LAK on r²SCAN geometries run on amorphous-phase Ga2O3, Ga atom (bonded to 5 O; 3.73 Å from the defect) at an O vacancy (charge 0; the missing O was bonded to 3 Ga; nearest metals Ga at 1.6 Å, Ga at 1.7 Å, Ga at 1.8 Å, Ga at 3.2 Å and Ga at 3.4 Å) (remark: such values missed their lab check; a learned potential made the glass) finished: NQCC C_Q for Ga-71 = -23.4 MHz